Calculated properties

Formula & Symmetry & System & Method & Remark & Result \\
\hline
Heusler ScCu$_2$Al & - & (111)-oriented surface, terminated by Cu over Al and, on the other side, terminated by Sc over Cu & DFT-r2SCAN & - & average surface formation energy 1.68 J/m²; mean tensile surface stress τ (in-plane average) 3.1 N/m \\
BaSi$_{0.625}$Ge$_{0.375}$O$_3$ & P2$_1$2$_1$2$_1$ & statistically disordered mixed crystal & DFT-HSE06 & - & calculated band gap including spin-orbit coupling 5.87 eV; calculated E$_g$ (direct) 6.04 eV; calculated E$_g$ bowing factor 0.80 eV \\
Sr2CaO3 & P-3m1 & - & DFT-r2SCAN & - & minimum calcium–oxygen bond distance d$_{min}$ 2.46 Å; minimum strontium–oxygen bond distance d$_{min}$ 2.55 Å \\
TiPd2 & I4/mmm & (110) surface, ending in TiPd2 over TiPd2 & DFT-r2SCAN & - & isotropic surface stress f (tensile positive) 1.2 N/m \\
Na$_{14}$Cd$_2$O$_9$ & P$\bar{3}$ & point defect N$_{\mathrm{O}}$, Wyckoff site 6g, x = 0.04, y = 0.69, z = 0.66 & r²SCAN with HSE06 band edges & - & 0–0 transition energy for hole capture starting from charge state -1 2.56 eV; Franck–Condon relaxation energy on hole trapping by the -1 charge state 0.65 eV; mean phonon energy of the q → q + 1 hole-capture transition with q = -1 44 meV; lower bound on the Huang–Rhys factor S for hole capture in charge state -1 14.7; classical barrier for nonradiative hole capture in charge state -1 1.42 eV; peak emission energy E$_{em}$ for hole capture at charge -1 (if radiative) 1.91 eV \\
monoclinic HfO$_2$ & - & (S$_{\mathrm{O}}$ + W$_{\mathrm{Hf}}$) complex & DFT-HSE06 & some electrons of S_O–W_Hf(-4) may be the host's own; a level of S_O–W_Hf may be missing & net magnetic moment of the defect with charge -4 0 μB \\
As$_2$Se$_3$ & C2/m & point defect Ge$_{\mathrm{As}}$, site multiplicity 4, Wyckoff letter i, coordinates 0.3, 0, 0.86 & DD-RSH-CAM & - & (+1/0) charge transition level above the VBM 0.50 eV; (+1/0) charge transition level below the CBM 0.41 eV; (0/−1) charge transition level above the VBM 0.51 eV; (0/−1) charge transition level below the CBM 0.40 eV \\
LaTa$_3$O$_9$ & C2/m & point defect Ti$_{\mathrm{Ta}}$, Wyckoff position 4i (0.42, 0, 0.26), at the chemical potential limit that most favours the defect & r²SCAN with HSE06 band edges & - & defect formation energy E^f for a mid-gap Fermi level 0.91 eV \\